Calculated properties

| Compound | System | Functional | Nearest-neighbour Re–Te distance, charge state +1 [Å] | Re off-site displacement, q = +1 [Å] | Nearest-neighbour Re–Te distance, charge state 0 [Å] | Re off-site displacement, q = 0 [Å] |
|---|---|---|---|---|---|---|
| alpha-bismuth telluride | Re_Bi | r2SCAN+rVV10 | 2.75 | 0.25 | 2.73 | 0.26 |